## adsorbate-free Pt(111), one impact of a neutral 4 eV Xe atom, incidence angle 45° from the surface normal, impact parameters 0.94 and 1.90 Å to two top-layer Pt atoms, slab at 0 K
r2SCAN molecular dynamics results
remark: the total energy wasn't well conserved; one trajectory, not a mean
peak recoil kinetic energy of any single Pt atom in the slab: 0.35 eV